{"formula": "AuNi₂CrN", "sg": "P4/mmm, no. 123", "xc": "MVS", "remark": "not the ground state", "net magnetization [μB per atom]": 0.66}
{"formula": "FeNaF₃", "sg": "Cmcm, no. 63", "case": "uniaxial strain ε = -2% along [010]", "xc": "LDA", "net magnetization [μB per atom]": 0.80}
{"formula": "cubic perovskite VBaO₃", "xc": "PBEsol", "net magnetization [μB per atom]": 0.06}
{"formula": "Co₃FeN", "sg": "Pm-3m, no. 221", "case": "uniaxial strain ε = +2.4% along [110]", "xc": "SCAN", "net magnetization [μB per atom]": 1.59}
{"formula": "Mn2S3", "sg": "R-3c", "case": "at 1.5 GPa", "xc": "LDA", "net magnetization [μB per atom]": 0.00}
{"formula": "AlVNb2O8", "sg": "Cm", "case": "spins alternating (001) planes", "xc": "r²SCAN", "net magnetization [μB per atom]": 0.00}
{"formula": "NiCo₂Fe", "sg": "I-4m2, no. 119", "case": "ε_biax = +1.6% in the (001) plane", "xc": "HISS", "remark": "doubtful: the cells may be in different spin or electronic states, so their differences needn't come from the stated change", "net magnetization [μB per atom]": 1.99}
{"formula": "Ba3Mn2FeO9", "sg": "P3m1", "case": "+1.5% biaxial strain in the (0001) plane", "xc": "BEEF-vdW", "net magnetization [μB per atom]": 0.27}
{"formula": "Sn2MnReO6", "sg": "Fm-3m", "case": "on the lattice of Pb2MnReO6", "xc": "r²SCAN", "remark": "doubtful", "net magnetization [μB per atom]": 0.37}
{"formula": "D03-ordered AlFe₃", "case": "uniaxial strain ε = -3.6% along [111]", "xc": "TM", "net magnetization [μB per atom]": 1.48, "measured": "unstrained AlFe3 (Fm-3m): saturation moment per atom 1.3 μB"}
{"formula": "Cu₃Mn₄LuO₁₂", "sg": "Im-3, no. 204", "case": "at the lattice parameters of LuV₄Cu₃O₁₂", "xc": "PBEsol", "net magnetization [μB per atom]": 0.49}
{"formula": "TiNiSi-type CoMnSi", "xc": "optB88-vdW", "net magnetization [μB per atom]": 1.07}